According to rigid-ion Morse (force field), the (11-20) surface of MgO (P63mc) (4.9 Å film) has a γ$_{surf}$ of 1.25 J/m^2. When MgO (Fm-3m) is measured, the surface energy is 1.2 J/m² (experimental).